Calculated properties

formula & case & functional & remark & result \\
\hline
isolated neutral Zn–Sr atom pair & lowest state found, φ defined by V(r) = (Z_1Z_2e²/4πε_0r)φ(r) & scalar-relativistic r2SCAN & not checked against measurements & screening function (0.25 Å apart) 0.176; screening function (0.3 Å apart) 0.136; screening function (0.35 Å apart) 0.106; screening function (0.4 Å apart) 0.0847; screening function (0.45 Å apart) 0.0680; screening function (0.5 Å apart) 0.0552 \\
isolated neutral Mo–Tc atom pair & lowest state found, φ defined by V(r) = (Z_1Z_2e²/4πε_0r)φ(r) & scalar-relativistic r2SCAN & not checked against measurements & screening function (0.7 Å apart) 0.0236; screening function (0.8 Å apart) 0.0160; screening function (0.9 Å apart) 0.0105 \\
isolated neutral N–Zr atom pair & lowest state found, φ defined by V(r) = (Z_1Z_2e²/4πε_0r)φ(r) & scalar-relativistic r2SCAN & not checked against measurements; r2SCAN's free Zr atom has a configuration that isn't the lowest in CCSD(T) & screening function (0.8 Å apart) 0.0229; screening function (0.9 Å apart) 0.0145; screening function (1 Å apart) 0.00870; screening function (1.1 Å apart) 0.00477; screening function (1.2 Å apart) 0.00211; screening function (1.3 Å apart) 0.000298 \\
isolated neutral C–Ti atom pair & lowest state found, φ defined by V(r) = (Z_1Z_2e²/4πε_0r)φ(r) & scalar-relativistic r2SCAN & not checked against measurements & screening function (0.1 Å apart) 0.510; screening function (0.125 Å apart) 0.447; screening function (0.15 Å apart) 0.396; screening function (0.2 Å apart) 0.311; screening function (0.25 Å apart) 0.243; screening function (0.3 Å apart) 0.192 \\
isolated neutral I–Ta atom pair & lowest state found, φ defined by V(r) = (Z_1Z_2e²/4πε_0r)φ(r) & scalar-relativistic r2SCAN & not checked against measurements & screening function (0.4 Å apart) 0.0601; screening function (0.45 Å apart) 0.0467; screening function (0.5 Å apart) 0.0370; screening function (0.6 Å apart) 0.0242; screening function (0.7 Å apart) 0.0162; screening function (0.8 Å apart) 0.0109 \\
an isolated pair of neutral Cr and Mn atoms & lowest electronic state found, the interaction energy over the bare nuclei's repulsion & scalar-relativistic r2SCAN & not checked against measurements & screening function (1.8 Å apart) 0.000102; screening function (2 Å apart) -4.13e-05; screening function (2.2 Å apart) -0.000144 \\
isolated neutral F–Ru atom pair & lowest state found, φ defined by V(r) = (Z_1Z_2e²/4πε_0r)φ(r) & scalar-relativistic r2SCAN & not checked against measurements & screening function (0.5 Å apart) 0.0693; screening function (0.6 Å apart) 0.0448; screening function (0.7 Å apart) 0.0287; screening function (0.8 Å apart) 0.0187; screening function (0.9 Å apart) 0.0125; screening function (1 Å apart) 0.00827 \\
an isolated pair of neutral Lu and Tl atoms & lowest electronic state found, the interaction energy over the bare nuclei's repulsion & scalar-relativistic r2SCAN & not checked against measurements; lacks spin-orbit coupling, which matters here & screening function (2 Å apart) 0.000115; screening function (2.2 Å apart) 3.33e-05; screening function (2.4 Å apart) -1.37e-05; screening function (2.6 Å apart) -3.92e-05 \\
isolated neutral Zn–Sn atom pair & lowest state found, φ defined by V(r) = (Z_1Z_2e²/4πε_0r)φ(r) & scalar-relativistic r2SCAN & not checked against measurements & screening function (0.3 Å apart) 0.128; screening function (0.35 Å apart) 0.100; screening function (0.4 Å apart) 0.0806; screening function (0.45 Å apart) 0.0648; screening function (0.5 Å apart) 0.0512; screening function (0.6 Å apart) 0.0330 \\
an isolated pair of neutral Nb and Tl atoms & lowest electronic state found, the interaction energy over the bare nuclei's repulsion & scalar-relativistic r2SCAN & not checked against measurements; lacks spin-orbit coupling, which matters here & screening function (1.1 Å apart) 0.00419; screening function (1.2 Å apart) 0.00302; screening function (1.3 Å apart) 0.00220; screening function (1.4 Å apart) 0.00160; screening function (1.5 Å apart) 0.00116; screening function (1.6 Å apart) 0.000829 \\
isolated neutral He–Ga atom pair & lowest state found, φ defined by V(r) = (Z_1Z_2e²/4πε_0r)φ(r) & scalar-relativistic r2SCAN & not checked against measurements & screening function (0.7 Å apart) 0.0409; screening function (0.8 Å apart) 0.0289; screening function (0.9 Å apart) 0.0204; screening function (1 Å apart) 0.0144; screening function (1.1 Å apart) 0.0104; screening function (1.2 Å apart) 0.00760 \\
an isolated pair of neutral S and Cu atoms & lowest electronic state found, the interaction energy over the bare nuclei's repulsion & scalar-relativistic r2SCAN & not checked against measurements & screening function (0.5 Å apart) 0.0667; screening function (0.6 Å apart) 0.0453; screening function (0.7 Å apart) 0.0291; screening function (0.8 Å apart) 0.0188; screening function (0.9 Å apart) 0.0124; screening function (1 Å apart) 0.00846 \\
isolated neutral O–Ir atom pair & lowest state found, φ defined by V(r) = (Z_1Z_2e²/4πε_0r)φ(r) & scalar-relativistic r2SCAN & not checked against measurements; lacks spin-orbit coupling, which matters here & screening function (0.8 Å apart) 0.0136; screening function (0.9 Å apart) 0.00855; screening function (1 Å apart) 0.00524; screening function (1.1 Å apart) 0.00297; screening function (1.2 Å apart) 0.00140; screening function (1.3 Å apart) 0.000355 \\
an isolated pair of neutral O and Cd atoms & lowest electronic state found, the interaction energy over the bare nuclei's repulsion & scalar-relativistic r2SCAN & not checked against measurements & screening function (0.5 Å apart) 0.0705; screening function (0.6 Å apart) 0.0464; screening function (0.7 Å apart) 0.0310; screening function (0.8 Å apart) 0.0211; screening function (0.9 Å apart) 0.0145; screening function (1 Å apart) 0.00989 \\
isolated neutral Re–Pb atom pair & lowest state found, φ defined by V(r) = (Z_1Z_2e²/4πε_0r)φ(r) & scalar-relativistic r2SCAN & not checked against measurements; lacks spin-orbit coupling, which matters here & screening function (1.2 Å apart) 0.00202; screening function (1.3 Å apart) 0.00144; screening function (1.4 Å apart) 0.00103; screening function (1.5 Å apart) 0.000727; screening function (1.6 Å apart) 0.000509; screening function (1.8 Å apart) 0.000219 \\
an isolated pair of neutral C and Cr atoms & lowest electronic state found, the interaction energy over the bare nuclei's repulsion & scalar-relativistic r2SCAN & not checked against measurements & screening function (1.4 Å apart) -0.00137 \\
an isolated pair of neutral La and Ta atoms & lowest electronic state found, the interaction energy over the bare nuclei's repulsion & scalar-relativistic r2SCAN & not checked against measurements; r2SCAN's free La atom has a configuration that isn't the lowest in CCSD(T); lacks spin-orbit coupling, which matters here & screening function (1.8 Å apart) 0.000129; screening function (2 Å apart) -3e-05; screening function (2.2 Å apart) -0.000107 \\
isolated neutral Sr–Tl atom pair & lowest state found, φ defined by V(r) = (Z_1Z_2e²/4πε_0r)φ(r) & scalar-relativistic r2SCAN & not checked against measurements & screening function (0.35 Å apart) 0.0824; screening function (0.4 Å apart) 0.0650; screening function (0.45 Å apart) 0.0514; screening function (0.5 Å apart) 0.0407; screening function (0.6 Å apart) 0.0267; screening function (0.7 Å apart) 0.0183 \\
isolated neutral Al–Ga atom pair & lowest state found, φ defined by V(r) = (Z_1Z_2e²/4πε_0r)φ(r) & scalar-relativistic r2SCAN & not checked against measurements & screening function (1.1 Å apart) 0.00785; screening function (1.2 Å apart) 0.00578; screening function (1.3 Å apart) 0.00425; screening function (1.4 Å apart) 0.00308; screening function (1.5 Å apart) 0.00215; screening function (1.6 Å apart) 0.00142 \\
an isolated pair of neutral Ne and Tc atoms & lowest electronic state found, the interaction energy over the bare nuclei's repulsion & scalar-relativistic r2SCAN & not checked against measurements; r2SCAN's free Tc atom has a configuration that isn't the lowest in CCSD(T) & screening function (0.8 Å apart) 0.0211; screening function (0.9 Å apart) 0.0152; screening function (1 Å apart) 0.0111; screening function (1.1 Å apart) 0.00813; screening function (1.2 Å apart) 0.00582; screening function (1.3 Å apart) 0.00409 \\
isolated neutral S–W atom pair & lowest state found, φ defined by V(r) = (Z_1Z_2e²/4πε_0r)φ(r) & scalar-relativistic r2SCAN & not checked against measurements & screening function (0.6 Å apart) 0.0314; screening function (0.7 Å apart) 0.0216; screening function (0.8 Å apart) 0.0152 \\
isolated neutral Li–Mg atom pair & lowest state found, φ defined by V(r) = (Z_1Z_2e²/4πε_0r)φ(r) & scalar-relativistic r2SCAN & not checked against measurements & screening function (0.25 Å apart) 0.283; screening function (0.3 Å apart) 0.239; screening function (0.35 Å apart) 0.209; screening function (0.4 Å apart) 0.184; screening function (0.45 Å apart) 0.160; screening function (0.5 Å apart) 0.138 \\
isolated neutral Sn–Pt atom pair & lowest state found, φ defined by V(r) = (Z_1Z_2e²/4πε_0r)φ(r) & scalar-relativistic r2SCAN & not checked against measurements; lacks spin-orbit coupling, which matters here & screening function (1.8 Å apart) 0.000117; screening function (2 Å apart) -7.94e-05; screening function (2.2 Å apart) -0.000165 \\
isolated neutral Cs–Hg atom pair & lowest state found, φ defined by V(r) = (Z_1Z_2e²/4πε_0r)φ(r) & scalar-relativistic r2SCAN & not checked against measurements & screening function (0.9 Å apart) 0.00834; screening function (1 Å apart) 0.00588; screening function (1.1 Å apart) 0.00415; screening function (1.2 Å apart) 0.00296; screening function (1.3 Å apart) 0.00214; screening function (1.4 Å apart) 0.00156 \\
isolated neutral Ca–Rh atom pair & lowest state found, φ defined by V(r) = (Z_1Z_2e²/4πε_0r)φ(r) & scalar-relativistic r2SCAN & not checked against measurements & screening function (0.6 Å apart) 0.0418; screening function (0.7 Å apart) 0.0285; screening function (0.8 Å apart) 0.0188; screening function (0.9 Å apart) 0.0124; screening function (1 Å apart) 0.00833; screening function (1.1 Å apart) 0.00558 \\
an isolated pair of neutral Se and Zr atoms & lowest electronic state found, the interaction energy over the bare nuclei's repulsion & scalar-relativistic r2SCAN & not checked against measurements & screening function (0.7 Å apart) 0.0233; screening function (0.8 Å apart) 0.0163; screening function (0.9 Å apart) 0.0118 \\
isolated neutral F–Si atom pair & lowest state found, φ defined by V(r) = (Z_1Z_2e²/4πε_0r)φ(r) & scalar-relativistic r2SCAN & not checked against measurements & screening function (1.4 Å apart) -0.00395 \\
isolated neutral C–N atom pair & lowest state found, φ defined by V(r) = (Z_1Z_2e²/4πε_0r)φ(r) & scalar-relativistic r2SCAN & not checked against measurements & screening function (0.25 Å apart) 0.273; screening function (0.3 Å apart) 0.220; screening function (0.35 Å apart) 0.182; screening function (0.4 Å apart) 0.154; screening function (0.45 Å apart) 0.130; screening function (0.5 Å apart) 0.108 \\
isolated neutral Cd–Te atom pair & lowest state found, φ defined by V(r) = (Z_1Z_2e²/4πε_0r)φ(r) & scalar-relativistic r2SCAN & not checked against measurements & screening function (1.4 Å apart) 0.00188; screening function (1.5 Å apart) 0.00131; screening function (1.6 Å apart) 0.000899; screening function (1.8 Å apart) 0.000397; screening function (2 Å apart) 0.000136; screening function (2.2 Å apart) 8.15e-06 \\
isolated neutral Fe–Kr atom pair & lowest state found, φ defined by V(r) = (Z_1Z_2e²/4πε_0r)φ(r) & scalar-relativistic r2SCAN & not checked against measurements & screening function (2 Å apart) 0.000267; screening function (2.2 Å apart) 0.000131; screening function (2.4 Å apart) 6.74e-05; screening function (2.6 Å apart) 3.61e-05; screening function (2.8 Å apart) 1.96e-05; screening function (3 Å apart) 1.03e-05 \\
isolated neutral Mn–Hg atom pair & lowest state found, φ defined by V(r) = (Z_1Z_2e²/4πε_0r)φ(r) & scalar-relativistic r2SCAN & not checked against measurements & screening function (0.3 Å apart) 0.114; screening function (0.35 Å apart) 0.0883; screening function (0.4 Å apart) 0.0686; screening function (0.45 Å apart) 0.0543; screening function (0.5 Å apart) 0.0437; screening function (0.6 Å apart) 0.0286 \\
isolated neutral V–Ge atom pair & lowest state found, φ defined by V(r) = (Z_1Z_2e²/4πε_0r)φ(r) & scalar-relativistic r2SCAN & not checked against measurements & screening function (0.25 Å apart) 0.187; screening function (0.3 Å apart) 0.146; screening function (0.35 Å apart) 0.117; screening function (0.4 Å apart) 0.0946; screening function (0.45 Å apart) 0.0739; screening function (0.5 Å apart) 0.0581 \\